Simulation summary

Calculations on the (100) surface of Y$_2$MgCu$_2$ intermetallic in No. 127 (top layer Y, then Cu) with r²SCAN yield a surface energy of 1.30 J m⁻².
With r²SCAN, we obtain for the (10$\bar{1}$1) surface of scandium iron germanide (ScFe$_6$Ge$_6$) in No. 191 (top layer 2 Ge, then 3 Fe) a surface energy of 1.46 J m⁻².
Calculations on the (211) surface of potassium indium telluride (KInTe$_2$) in No. 140 (top layer KIn, then Te) with r2SCAN+rVV10 yield a surface energy of 0.37 J m⁻².
With r²SCAN, we obtain for the (101) surface of lutetium zirconium antimonide (LuZrSb) in No. 139 (top layer a half layer of Zr, then Lu) a surface energy of 1.50 J m⁻².
Calculations on the (31$\bar{1}$) surface of barium bismuth copper sulfide (Ba$_2$BiCu$_2$S$_5$) in No. 12 (top layer Cu, then Ba) with r²SCAN yield a surface energy of 0.34 J m⁻².
With r²SCAN, we obtain for the (100) surface of titanium tantalum oxide (TiTaO$_4$) in No. 65 (top layer O, then TiTaO$_2$) a surface energy of 1.09 J m⁻².
Calculations on an Ag$_5$(PO$_4$)Te(001) slab in No. 129 (top layer Te, then 4 Ag) with r²SCAN yield a surface energy of 0.29 J m⁻².
With r²SCAN, we obtain for a SrPdGe$_2$Si(100) slab in No. 107 (top layer SrPdGe$_2$Si, then SrPdGe$_2$Si) a surface energy of 0.80 J m⁻².
Calculations on the (001) surface of strontium aluminum oxide (Sr$_3$Al$_2$O$_6$) in No. 139 (top layer O, then Sr) with r²SCAN yield a surface energy of 0.70 J m⁻².
With r2SCAN+rVV10, we obtain for the (010) surface of CdZnTe2 in Cm (ending in CdZnTe2 over CdZnTe2) a surface energy of 0.35 J m⁻².
With r²SCAN, we obtain for the (010) surface of tungsten boride (W$_3$B) in No. 63 (top layer B, then 2 W) a surface energy of 3.09 J m⁻².
With r²SCAN, we obtain for the (100) surface of lithium aluminum chloride (LiAlCl$_4$) in No. 14 (top layer Cl, then Li) a surface energy of 0.07 J m⁻².
With r²SCAN, we obtain for the (111) surface of α-Zn2V2O7 in C2/c (ending in O over O, O and ZnV2O) a surface energy of 0.71 J m⁻².
With r²SCAN, we obtain for the (100) facet of orthorhombic ZrNiBaS3 in Cmcm (ZrNiBaS3-terminated, with ZrNiBaS3 beneath) a surface energy of 0.80 J m⁻².
Calculations on the (001) surface of yttrium indium germanide (Y$_{11}$In$_6$Ge$_4$) in No. 139 (top layer a half layer of Ge, then 4 Y) with r²SCAN yield a surface energy of 1.17 J m⁻².
Calculations on a V$_3$AsTe$_3$(21$\bar{3}$1) slab in No. 176 (top layer V, then Te) with r²SCAN yield a surface energy of 0.62 J m⁻².
Calculations on the (010) surface of silver cadmium indium sulfide (AgCdInS$_3$) in No. 8 (top layer AgCdInS$_3$, then AgCdInS$_3$) with r2SCAN+rVV10 yield a surface energy of 0.54 J m⁻².
With r²SCAN, we obtain for the (110) surface of Ca$_2$BiO$_2$(AsO$_4$) in No. 36 (top layer O, then CaO) a surface energy of 0.68 J m⁻².
With r²SCAN, we obtain for the (10$\bar{1}$) surface of Ca$_2$PdCu intermetallic in No. 11 (top layer Cu, then Ca) a surface energy of 0.80 J m⁻².
With r²SCAN, we obtain for the (001) surface of holmium cobalt germanide (HoCoGe$_2$) in No. 63 (top layer HoCoGe$_2$, then HoCoGe$_2$) a surface energy of 1.22 J m⁻².
Calculations on a RbH$_2$PO$_3$(100) slab in No. 14 (top layer H, then HO, P (out of RbPO), a half layer of O, RbO (out of RbPO), H and O) with r²SCAN yield a surface energy of 0.28 J m⁻².
With r²SCAN, we obtain for the (100) surface of strontium magnesium silicide (SrMgSi$_2$) in No. 62 (top layer Si, then Sr) a surface energy of 0.97 J m⁻².
With r²SCAN, we obtain for a NdGeSi(013) slab in No. 74 (top layer Si, then Ge) a surface energy of 0.70 J m⁻².
With r2SCAN+rVV10, we obtain for the (010) surface of C12H12CdI2N6 in P-1 (ending in H over C and NH2) a surface energy of 0.13 J m⁻².